compound & case & functional & remark & core-level Hf 4f7/2 binding energy (from the vacuum level of the adsorbate-free surface, calibrated to one measured line) [eV] \\
\hline
clean (-111) face of HfO$_2$ in the monoclinic phase & surface Hf atom (bonded to 6 O, and to O of the adsorbate; 1.1 Å below the adsorbate-free surface's top heavy atom; one of 3 alike) beside intact adsorbed W(CO)6, coverage 0.76 per nm² & HSE06 ΔSCF on r²SCAN+rVV10 geometries & its lab check passed, but had no case like this; its calibration, in a metal, may not carry over; less sure for a transition metal in a compound & 21.74 \\